Calculated properties

When Rh_Al in cubic ordered In₀.₂₅Al₀.₇₅P (space group P4̄3m) (ordered alloy) is calculated with r²SCAN (remark: this charge state isn't settled), the rhodium Bader net charge at a total defect charge of 0 is 0.00 e, the rhodium Bader net charge at a total defect charge of -1 is -0.02 e and the rhodium Bader net charge at a total defect charge of -2 is -0.07 e.
We ran r²SCAN on Th at the coincidence-site interface joining Ir(111) to TiN(001) (A = 1.02 nm² per solute, coincidence lattice of 16:11 surface meshes, azimuthal rotation 4.3°, TiN strained by 3.6% and 0.3%) (remark: not checked against measurements; an idealized interface, with no sites tried inside the TiN) and found that its free-surface segregation energy of a solute from a substitutional site in bulk Ir to the TiN fracture surface (negative if bound) is 1.10 eV.
We ran r²SCAN+rVV10 on acetylacetone (enol) adsorbed on bare 4H-SiC(11-20) (molecular adsorption, coverage 0.93 nm⁻²) (remark: at best metastable, as a reacted form is lower in r2SCAN+rVV10) and found that its total Bader charge summed over the adsorbate atoms, net of nuclear charge is -1.36 e and its adsorption-induced vacuum level shift is -0.36 eV.
We ran rev-vdW-DF2 on the AbC AcB-stacked antiparallel heterobilayer of CdI₂-type ZnBr₂ (top) and ZrSe₂ (bottom) (site order bottom to top, uppercase = anion, coherently strained layers) (remark: not checked against measurements; sensitive to the choice of valence shells) and found that its vdW gap d_vdW (atomic plane to atomic plane) is 3.131 Å.